DFT results

In2ScAlN4 [#8] (+2% uniaxial strain along [100]) was studied in GW (G₀W₀@PBEsol), where its calculated minimum vertical band gap equals 2.133 eV.
A sheet of PtSn2S6 was studied in hybrid DFT (HSE06), where its calculated minimum vertical band gap equals 2.765 eV.
Within GW (G₀W₀@LDA), SnSi3 [#115] is found to have a calculated minimum vertical band gap of 0.818 eV.
Hg5SSe2Te2 [#44] (on the lattice of Cd5SSe2Te2) was studied in PBE0 (remark: doubtful: the k-points may have missed a band edge, or a crossing of bands), where its calculated minimum vertical band gap equals 0.223 eV.